Calculated properties

1. a free-standing (-111) film of 6 cation layers cut from monoclinic (P21/c) HfO2, bare, doped with 2 Sc for Hf and 1 O vacancy per 44 Å² cell, dopants in the outermost cation layer: one-shot HSE06 on r²SCAN+rVV10 orbitals and geometries (remark: the same calculation in r2SCAN+rVV10 missed its lab check) segregation energy from the film's middle (negative if favorable) -0.662 eV per Sc